{"formula": "N on O's site in amorphous InGaZnO4 of low density (5.53 g/cm³)", "case": "at an O site originally bonded to In at 2.13 Å, In at 2.16 Å, In at 2.22 Å, In at 2.34 Å", "xc": "HSE06 hybrid DFT", "remark": "a learned potential made the glass; not checked against measurements, and a related check on crystals missed; a single hole may be bound too weakly; one site in one model", "donor level (+/0) below Ec [eV]": 0.89, "acceptor level (0/-) below Ec [eV]": 0.98, "donor level (+/0) above Ev [eV]": 1.48, "acceptor level (0/-) above Ev [eV]": 1.39}